crystal  case  functional  remark  result
isolated Ru adatom on an (10-12)-oriented hcp Ru surface  bulk-truncated surface, most stable termination  PBEsol + transition-state theory with r2SCAN vibrations  the same calculation in r2SCAN missed its lab check  log10 of the defect's own diffusion coefficient in cm²/s at 300 °C (across [010]) -19.8; log10 of the surface mass-transport diffusivity δD in cm³/s at 100 °C (across [010]) -42.6; log10 of the surface mass-transport diffusivity δD in cm³/s at 300 °C (across [010]) -31.0; log10 of the surface mass-transport diffusivity δD in cm³/s at 400 °C (across [010]) -27.9
amorphous In-Zn oxide (In:Zn = 1:1)  Zn atom (neighbours O at 1.95, 1.97, 1.97 and 2.21 Å; H at 1.83 Å; nearest metal Zn at 2.83 Å; 1.83 Å from the defect) at interstitial H (charge 0; as H on metal; nearest metals Zn at 1.8 Å, Zn at 1.8 Å, In at 2.9 Å, In at 3.0 Å and Zn at 3.2 Å)  HSE06 on r2SCAN geometries  a learned potential made the glass; the structure isn't a minimum in HSE06; this form is never the stable one in HSE06  net s spin on the atom (in its PAW sphere) -0.010 electrons; net p spin on the atom (in its PAW sphere) 0.006 electrons; net d spin on the atom (in its PAW sphere) 0.046 electrons
amorphous InGaZnO4 (a-InGaZnO4)  In atom (bonded to 5 O and 1 H; to 6 O without the defect; 2.13 Å from the defect) at an O vacancy holding one H (charge +1; as H on metal; the missing O was bonded to 2 In, 1 Ga and 1 Zn; nearest metals Ga at 1.7 Å, In at 2.4 Å, Zn at 2.6 Å, In at 2.8 Å and Zn at 3.2 Å)  DFT (r2SCAN)  such values missed their lab check, which had only other elements; a learned potential made the glass  quadrupole coupling C_Q of ¹¹⁵In 198 MHz; field-gradient asymmetry η 0.41
non-crystalline Al3O3N  reaction Al-O + H2O → Al-OH + H-O of one molecule with one Al-O bond, bond with the minimum transition-state energy among those sampled  rev-vdW-DF2 on r2SCAN+rVV10 geometries  barely checked against measurements; a learned potential made the glass; probably about 0.2 eV too low, to judge by coupled cluster on molecules; the search is unsure in glasses with a metal; the molecule may have easier ways to react; a higher saddle may lie on the way; includes the molecule's move from another atom, where it may react more easily  activation barrier (from the molecule's lowest state beside the bond) 0.19 eV